{"compound": "NaAgCl2", "space_group": "P2/m", "system": "neutral Ag vacancy (site 2 of 2), 24-atom cell", "method": "PBE", "total spin magnetic moment of the cell [μ_B]": 1, "max. atomic spin moment ms [μ_B]": 0.229}
{"compound": "B1 aluminium nitride", "system": "silicon substituting for aluminum (Si_{Al}), on 1 of 16 sublattice sites", "method": "PBE", "remark": "doubtful: the moment doesn't fit the electron count, so bands are partly filled on this k-mesh", "total spin magnetic moment of the cell [μ_B]": 0.594, "max. atomic spin moment ms [μ_B]": 0.157}
{"compound": "Ca3BN3", "space_group": "P4/mmm", "system": "neutral nitrogen monovacancy (V_{N}) (5-fold site), 28-atom supercell", "method": "PBE", "remark": "doubtful", "total spin magnetic moment of the cell [μ_B]": 1}
{"compound": "GaBP2", "space_group": "R3m", "system": "neutral gallium monovacancy (V_{Ga}), in-plane biaxial strain of +1%, (0001) orientation (pseudocubic {111}), 28-atom simulation cell", "method": "LDA", "remark": "doubtful", "total spin magnetic moment of the cell [μ_B]": 0.000, "max. atomic spin moment ms [μ_B]": 0.000}